r²SCAN gives a Ga atom (bonded to 6 O; 3.96 Å from the defect) at an O vacancy with one H 3.0 Å away (charge -1; as H on metal; the missing O was bonded to 3 Ga; the metals nearest to the vacant site are Ga at 1.0 Å, Ga at 1.8 Å, Ga at 2.5 Å, Ga at 3.0 Å and Ga at 3.2 Å) in amorphous Ga2O3 (remark: not checked against measurements; a learned potential made the glass; metals trap two of the electrons; includes a lasting rearrangement of the glass; without the cell's charged background, about 0.2 eV higher per unit of positive charge; with the core hole its sign may differ) an initial-state Ga 1s core-level shift (CLS) from the mean Ga binding energy in the defect-free film of -0.69 eV and an initial-state ΔBE(Ga 1s) vs. the same atom without the defect of -0.09 eV.
transition-state theory with Eckart tunneling on PBE0-D3(BJ)//ωB97X-D3(BJ) predicts that the gas-phase protolysis TaH3Cp2 + N2H4 → TaH3(NH2NH)Cp + CpH (remark: the same calculation in ωB97M-V missed its lab check on rates) has a log₁₀ of the rate coefficient in cm³ molecule⁻¹ s⁻¹ at 100 °C in the high-pressure limit of -32.5, a log₁₀ of the rate coefficient in cm³ molecule⁻¹ s⁻¹ at 200 °C in the high-pressure limit of -28.7, a log₁₀ of the rate coefficient in cm³ molecule⁻¹ s⁻¹ at 300 °C in the high-pressure limit of -26.2 and a log₁₀ of the rate coefficient in cm³ molecule⁻¹ s⁻¹ at 400 °C in the high-pressure limit of -24.4.